First-principles data

HSE run on Ag₂Mg₅Cd₃I₁₈ in P321 finished: calculated Eg (direct) = 2.88 eV
HSE run on BeWO(PO4)2 in P2/c finished: calculated Eg (direct) = 3.87 eV
r2SCANh run on Zn4Se3S in P-43m finished: calculated Eg (direct) = 2.63 eV, calculated fundamental gap including spin–orbit effects = 2.52 eV, theoretical density = 5.02 g cm⁻³, decomposition energy (negative if stable) = 8 meV per atom
HSE run on CsBi(CO3)2 in P21 finished: calculated Eg (direct) = 5.69 eV
r2SCAN+rVV10 run on Ag₃Cd₃Ga₄Te₁₀ in R32 finished: calculated Eg (direct) = 0.93 eV
HSE run on Cs7LiPb8 in Pa-3 finished: calculated Eg (direct) = 1.31 eV, calculated fundamental gap including spin–orbit effects = 1.03 eV
r²SCAN run on Pb₂ScSbO₆ in R3 finished: calculated Eg (direct) = 3.43 eV
HSE run on NaCaLuZn3O6 in P212121 finished: calculated Eg (direct) = 3.53 eV
r2SCAN+D4 run on (CO₂)(BF₃)(CF₄)(ClO₂F)₂ in C2 finished: calculated Eg (direct) = 4.60 eV
HSE run on Mg₄HgS₅ in R3m finished: calculated Eg (direct) = 2.28 eV, calculated fundamental gap including spin–orbit effects = 2.27 eV, theoretical density = 3.26 g cm⁻³, decomposition energy (negative if stable) = 23 meV per atom
HSE run on As4S3 in P213 finished: calculated Eg (direct) = 3.21 eV
r²SCAN run on HgIn2Se2 in P-6m2 finished: calculated Eg (direct) = 1.12 eV
r2SCAN+rVV10 run on Cd₃BeSe₄ in P4̄3m finished: calculated Eg (direct) = 1.61 eV
HSE run on Zn₂Pt₂HfO₈ in Pnnm finished: calculated Eg (direct) = 3.03 eV
HSE run on MgBe2S3 in R3m finished: calculated Eg (direct) = 4.34 eV, theoretical density = 2.40 g cm⁻³, decomposition energy (negative if stable) = 136 meV per atom
HSE run on BiZn4Sb7O16 in P1 finished: calculated Eg (direct) = 3.36 eV